compound & space group & method & calculated smallest valence-to-conduction band gap at the same k-point [eV] \\
\hline
Tl₃TeCl & C2/m & HISS+SOC & 1.127 \\